Computed values

r2SCAN gives Pr3Co3Ga (Cmcm) a states at the Fermi level of 0.66 per eV per atom.
r²SCAN+U predicts that K3Co2F7 (C2) has a gap slope with pressure of -13.8 meV/GPa, a calculated gap slope with log volume of 0.86 eV, a calculated least direct gap slope with log volume of 0.84 eV, a log moment slope with log volume of 0.05 and a hydrostatic bulk modulus of 62.3 GPa.
r²SCAN+rVV10 gives LaIn2Bi3 (Cmmm) a resistivity times mean free path along worst axis of 36.5 ×10⁻¹⁶ Ω m².
r2SCAN gives NbFeIr (Imma) a volume of 15 Å³/atom.
HSE06 predicts that K2Na2CeO4 (C2/m) has a calculated band gap of 3.7 eV.
r2SCAN predicts that magnesium tungstate (MgWO4) (C2/c) has a nearest neighbours (W–O) of 1.78 Å and a nearest neighbours (Mg–O) of 1.99 Å.
r²SCAN+U+rVV10 predicts that Rb2KMn3Br9 (R-3m) has a distance to the next valence band of its spin of 0.00 eV.
r2SCAN gives Y2Fe2Sn2C (C2/m) a shear modulus of 44.1 GPa, a Young's modulus of 114 GPa, a Poisson ratio of 0.29, a density of 6.67 g/cm³, a hydrostatic bulk modulus of 90.0 GPa and a universal anisotropy index of 1.4.
r²SCAN+rVV10 gives C12H12NO2P (P21) an energy above hull of 250 meV/atom, a cohesive energy of 4.96 eV/atom and a density of 1.43 g/cm³.
r²SCAN+U predicts that Ca2CuTeO6 (P2_1/c) has an energy above hull of 20 meV/atom, a density of 5.19 g/cm³ and a formation energy with spin-orbit coupling of -2.114 eV/atom.
r2SCAN gives CsCl-type TmIn an interband ε2 (0.5 eV) of 3.9, an interband ε2 (0.75 eV) of 13, an interband ε2 (1 eV) of 32, an interband ε2 (1.25 eV) of 44, an interband ε2 (1.5 eV) of 35 and an interband ε2 (2 eV) of 26.
r2SCAN predicts that TaV4Mo5 (P4/mmm) has a resistivity times mean free path along worst axis of 7.96 ×10⁻¹⁶ Ω m².
r2SCAN gives Th(SeO3)(SeO4) (P2_1/c) a nearest neighbours (Se–O) of 1.63 Å and a nearest neighbours (Th–O) of 2.35 Å.
r²SCAN with spin–orbit coupling predicts that Rb3PaSe4 (Cmmm) has a valence spin splitting of 0.00 meV, a valence spin splitting coefficient α of 0.00 eV Å, a conduction spin splitting of 0.00 meV and a conduction spin splitting coefficient α of 0.00 eV Å.
r2SCAN gives MnCo5Al6 (Cmmm) an elastic constant (C11) of 327 GPa, an elastic constant (C12) of 37.3 GPa, an elastic constant (C13) of 131 GPa, an elastic constant (C22) of 330 GPa, an elastic constant (C23) of 126 GPa and an elastic constant (C33) of 218 GPa.
r²SCAN+U predicts that Rb2Ni(SeO4)2·6H2O (P2_1/c) has a shear modulus of 9.8 GPa, a Young's modulus of 26.2 GPa, a Poisson ratio of 0.34, a density of 2.91 g/cm³, a hydrostatic bulk modulus of 26.8 GPa and a universal anisotropy index of 0.87.
r²SCAN+rVV10 gives the 121Sb Mössbauer spectrum of PrSbTe (P4/nmm) an isomer shift against InSb (Sb) of -1.13 mm/s, a quadrupole coupling (Sb) of 19.79 mm/s, a field gradient Vzz (Sb) of -45.1 ×10²¹ V/m² and a field gradient's asymmetry (Sb) of 0.00.
r²SCAN+rVV10 gives α-(O2)AuF6 a mean Bader charge (Au) of 2.23 e, a mean Bader charge (O) of 0.32 e and a mean Bader charge (F) of -0.48 e.
r2SCAN predicts that ScRhGa (Pnma) has a permittivity at 633 nm (ε1) of 2.3 and a permittivity at 633 nm (ε2) of 19.
r²SCAN+rVV10 gives IrIn3F (Cmmm) a states at the Fermi level per eV per atom of its element (Ir 5d) of 0.18, a states at the Fermi level per eV per atom of its element (In 5s) of 0.036, a states at the Fermi level per eV per atom of its element (In 5p) of 0.35 and a states at the Fermi level per eV per atom of its element (F 2p) of 0.043.
r2SCAN predicts that Hf2V3Ge (P63/mmc) has a quadrupole coupling size (V) of 4.57 MHz, a highest NQR line (V) of 0.959 MHz, a field gradient Vzz (Ge) of -8.14 ×10²¹ V/m², a field gradient's asymmetry (Ge) of 0.07, a quadrupole coupling size (Ge) of 38.6 MHz and a highest NQR line (Ge) of 6.43 MHz.
r²SCAN+rVV10 predicts that K3MoO(SH)S3 (Pmn2_1) has an elastic constant (C11) of 39.5 GPa, an elastic constant (C12) of 12.6 GPa, an elastic constant (C13) of 13.5 GPa, an elastic constant (C22) of 40.2 GPa, an elastic constant (C23) of 12.5 GPa and an elastic constant (C33) of 37.0 GPa.
r2SCAN gives La3Cu3Ga8 (Immm) an interband ε2 (0.5 eV) of 53, an interband ε2 (0.75 eV) of 43, an interband ε2 (1 eV) of 46, an interband ε2 (1.25 eV) of 40, an interband ε2 (1.5 eV) of 37 and an interband ε2 (2 eV) of 29.
r2SCAN gives La2PdPt4Si3 (P-4m2) an interband ε2 (0.5 eV) of 66, an interband ε2 (0.75 eV) of 32, an interband ε2 (1 eV) of 29, an interband ε2 (1.25 eV) of 22, an interband ε2 (1.5 eV) of 17 and an interband ε2 (2 eV) of 15.